DFT results

At the r²SCAN level, TiMnGe in P-62m shows a N(EF) of 0.36 per eV per atom.

According to r²SCAN, Sc5NiIn4 in P4/mmm has a N(EF) of 0.53 per eV per atom.

According to r²SCAN, Zr6ZnIn5 in Cmmm has a N(EF) of 0.66 per eV per atom.

At the r²SCAN level, Ta2W3Mo2 in R-3m shows a N(EF) of 0.39 per eV per atom.

At the r²SCAN level, CuAl6Si2 in P-62m shows a N(EF) of 0.34 per eV per atom.

According to r²SCAN+rVV10, HSeF in P1 has a N(EF) of 0.003 per eV per atom.

At the r²SCAN level, MgRh2Ir in Cmmm shows a N(EF) of 0.77 per eV per atom.

At the r²SCAN level, WRh2Zn in P4/mmm shows a N(EF) of 0.49 per eV per atom.

At the r²SCAN level, Hf5Co4 in C2/m shows a N(EF) of 0.76 per eV per atom.

According to r²SCAN, Ba2ZrIrO6 in Fm-3m has a N(EF) of 0.36 per eV per atom.

According to r²SCAN, Nb2PtGa in Pmmm has a N(EF) of 0.66 per eV per atom.

At the r²SCAN level, Ti3CN2 in Immm shows a N(EF) of 0.36 per eV per atom.